Simulation summary

Task: estimate the GW (G₀W₀@PBEsol) result for ordered Mg$_{0.75}$Zn$_{0.25}$S [P$\bar{4}$3m].
Answer: E$_{onset}$ (α = 10 μm⁻¹) 5.237 eV, reflectivity R(λ = 589 nm) 12.15 %, index of refraction n for 589 nm light 2.070, extinction coefficient κ (λ = 589 nm) 0.000, index of refraction n for 193 nm light 3.006 and extinction coefficient κ (λ = 193 nm) 0.740

Q: What does PBEsol give for Ba$_2$CPNIBr [Cm] (superlattice with a 1 + 1 repeat)?
A: The E$_{onset}$ (α = 10 μm⁻¹) is 2.871 eV, the reflectivity R(λ = 589 nm) is 16.97 %, the index of refraction n for 589 nm light is 2.401, the extinction coefficient κ (λ = 589 nm) is 0.000, the index of refraction n for 193 nm light is 1.990 and the extinction coefficient κ (λ = 193 nm) is 1.192.